Computed values

With r²SCAN, we obtain for NaNi$_3$O$_6$ in C2/m a shear modulus G of 43 GPa and a tensile modulus of 109 GPa.

Calculations on Mn$_2$Pd$_5$Cu in I4/mmm with r²SCAN yield a shear modulus G of 61 GPa and a tensile modulus of 163 GPa.

Calculations on Ta3WB4 in Amm2 with r²SCAN yield a shear modulus G of 225 GPa and a tensile modulus of 544 GPa.

Calculations on AlSiCN in Pmn2$_1$ with r²SCAN+rVV10 yield a shear modulus G of 160 GPa and a tensile modulus of 386 GPa.